Ge–Si bond cleavage in Ge(SiH3)(OH)F-SiH3 (a cluster model of SiGe) by HF2⁻ in aqueous solution, 3 further explicit waters, etchant at 1 mol/L, an alternative to the lowest path found, associative path / PBE0-D3(BJ)/SMD//B3LYP-D4 (remark: this method missed its lab check; rough, as a constrained structure stands in for a saddle; ωB97M-V's barriers for Ge and SiGe are far above those from measured etch rates) / Gibbs free energy barrier at 25 °C (largest rise from the reactants or any preceding minimum) 140.4 kJ mol⁻¹
non-crystalline In-Zn oxide of metal composition In:Zn = 1:3, Zn atom (bonded to 4 O; 3.60 Å from the defect) at an O vacancy (charge 0; the missing O was bonded to 4 Zn; nearest metals Zn at 1.2 Å, Zn at 1.5 Å, Zn at 2.6 Å, Zn at 3.0 Å and Zn at 3.0 Å) / HSE06 on r2SCAN geometries (remark: such values missed their lab check; a learned potential made the glass; it may ionize in a larger cell; includes a lasting rearrangement of the glass) / ⁶⁷Zn quadrupole coupling constant (C_Q) 16.7 MHz
O vacancy with added N near the amorphous HfO2/amorphous SiO2 interface, 2.0 Å into the amorphous HfO2 from interface 1 / hybrid DFT (HSE06) (remark: one site in one model; this method missed its lab check) / isotropic N-14 hyperfine coupling constant of the atom with the largest spin density, charge state 0 27.2 MHz
diffusion of the pair of substitutional S and a vacancy on Ni sites along the (101) twin boundary in MnP-type NiSi / DFT (PBEsol) (remark: not checked against measurements) / defect formation energy at the boundary minus that of the same defect in bulk NiSi -1.66 eV